Calculated properties

| Crystal | System | Method | Remark | Electron-impact TICS at 50 eV [Å²] | Electron-impact TICS at 70 eV [Å²] | Electron-impact TICS at 100 eV [Å²] | Electron-impact TICS at 200 eV [Å²] | Electron-impact TICS at 500 eV [Å²] | Electron-impact TICS at 1000 eV [Å²] |
|---|---|---|---|---|---|---|---|---|---|
| gaseous SiH2(OMe2) | name: (dimethyl ether)dihydridosilicon | binary-encounter-Bethe (BEB) theory on Hartree-Fock orbitals with an ωB97M-V threshold | not checked against measurements | 11.4 | 11.7 | 11.2 | 8.67 | 5.01 | 3.02 |
| gaseous V(NH2)3 | name: triamidovanadium | binary-encounter-Bethe (BEB) theory on Hartree-Fock orbitals with an ωB97M-V threshold | not checked against measurements; Hartree-Fock's electronic state may differ from DFT's | 10.8 | 11.5 | 11.4 | 9.32 | 5.63 | 3.46 |
| gaseous Al(iBu)2 | name: diisobutylaluminium | binary-encounter-Bethe (BEB) theory on Hartree-Fock orbitals with an ωB97M-V threshold | not checked against measurements | 23.9 | 25.0 | 24.0 | 18.7 | 10.8 | 6.49 |
| gaseous MoCpH(CO) | name: carbonyl(cyclopentadienyl)hydridomolybdenum | binary-encounter-Bethe (BEB) theory on Hartree-Fock orbitals with an ωB97M-V threshold | not checked against measurements; Hartree-Fock's electronic state may differ from DFT's | 18.9 | 19.9 | 19.4 | 15.5 | 9.13 | 5.55 |